amorphous InGaZnO4 with a low mass density of 5.53 g cm⁻³, Zn atom (bonded to 4 O at 1.88 to 2.13 Å), defect-free, melt-quenched sample 2 / LAK on r2SCAN geometries (remark: such values missed their lab check; a learned potential made the glass) / C_Q (e²qQ/h) of ⁶⁷Zn: 30.1 MHz
a-In–Ga–Zn–O with cation ratio In:Ga:Zn = 10:1:1, In atom (bonded to 5 O at 2.08 to 2.23 Å) (the higher in coupling of 2 such), defect-free, melt-quenched sample 4 / r2SCAN (remark: such values missed their lab check, which had only other elements; a learned potential made the glass) / ¹¹⁵In quadrupole coupling C_Q (eQV_zz/h): 273 MHz / electric field gradient asymmetry parameter: 0.46
CH2C(C)CH2* → CH2CCH2* + C* on the Al-terminated θ-CuAl2 (001) surface / harmonic transition-state theory on RPBE//rev-vdW-DF2 (remark: the surface itself rearranges; the saddle has no imaginary mode on a rigid slab; a much lower path may exist) / 200 °C forward rate constant, log10(k/s⁻¹): -7.2 / 300 °C forward rate constant, log10(k/s⁻¹): -3.7 / 400 °C forward rate constant, log10(k/s⁻¹): -1.1
a-HfO2/a-Al2O3 stack, O atom (bonded to 3 Hf at 2.03 to 2.24 Å; 1.8 Å from the defect's centre; 2.5 Å into the amorphous HfO2 from the interface) at an O vacancy (charge +1; spin moment 1 μB; 4.1 Å into the amorphous HfO2 from the interface) in a stack / r2SCAN ΔSCF on HSE06 geometries (remark: atoms' shifts narrowly missed their lab check; one small model of the interface; the mean of any spin-split line; includes a wider rearrangement of the stack) / O 1s XPS peak shift toward higher binding energy from the average position inside the amorphous HfO2 before the defect is introduced: 0.64 eV
the gas-phase dissociative electron attachment e⁻ + BMeBr → BBr⁻ + CH3 / r2SCAN-D4//ωB97X-D3(BJ) (remark: not checked against measurements) / 0 K thermochemical threshold energy: 2.62 eV
β-Si3N4(0001) surface with 6.0 NH2 and 6.0 NH groups per nm², N atom (in C4H15HfN4; bonded to 2 H and N; accepting an H bond from N) of the adsorbed product of the step N-Hf(NMe2)3* + N2H4 → N-Hf(NMe2)2(NHNH2)* + HNMe2 (earlier: Hf(NMe2)4 binds at N-H and loses NMe2 as HNMe2), surface coverage 0.67 nm⁻² / PBEsol ΔSCF on r2SCAN+rVV10 geometries (remark: not checked against measurements; the product may have lower forms) / N 1s CLS vs. the N site with 2 H and one N as bonded neighbors in gas-phase N2H4: -2.20 eV
NO/Mo(110), cell cross-section 1.12 nm^2 / RPBE//rev-vdW-DF2 / ΔE_ads per adsorbate (mean, 14.3 nm^-2, negative = exothermic): -1.85 eV / ΔE_ads per adsorbate (mean, 17.8 nm^-2, negative = exothermic): -1.20 eV
SiH4(ads) → SiH3(ads) + H(ads) on the Ru(10-15) surface / harmonic transition-state theory on RPBE//rev-vdW-DF2 (remark: it probably has a faster way to split; no saddle, as the path falls straight to the products; a reactant or product has no intact minimum) / log10(k_rev/s⁻¹) at 300 °C, per site at unit coverages: 10.2